First-principles data

Within TPSS, FeAlSi2 [Cmcm] is found to have a calculated band gap E_g of 0.0 eV. Within HISS, Lu3SbO3 [C2/m] is found to have a calculated band gap E_g of 0.8 eV. Within HSE06, Nb4W2Si3Ge [Immm] is found to have a calculated band gap E_g of 0.0 eV. Cs4NaLiB2P4 [Cm] was studied in GW (G₀W₀@HSE06), where its calculated band gap E_g equals 3.3 eV. Within HSE06, CdAg3 [Cmcm] is found to have a calculated band gap E_g of 0.0 eV. Sr2Mg3GaSn4 [P-4m2] was studied in r²SCAN-L, where its calculated band gap E_g equals 0.0 eV. Within HSE12s, NaAlSnPbO6 [R3] is found to have a calculated band gap E_g of 2.6 eV. ordered GeSe0.5Te0.5 [Pmn21] was studied in LDA (remark: doubtful: the gap is so narrow that the bands may be crossed or inverted), where its calculated band gap E_g equals 0.0 eV. Within r²SCAN+SOC, MgZr4N5 [Immm] (+1.5% biaxial strain in the (001) plane) is found to have a calculated band gap E_g of 0.0 eV. Within HSE06, SnZn2SeS2 [C2/m] is found to have a calculated band gap E_g of 0.9 eV. Al5P2As2Sb [R3m] (on the lattice of Ga5P2As2Sb) was studied in PBEsol, where its calculated band gap E_g equals 0.2 eV. Y2PdMn3Sn4 [P-4m2] (on the lattice of Y2PdMn3Ga4) was studied in HSE12, where its calculated band gap E_g equals 0.0 eV.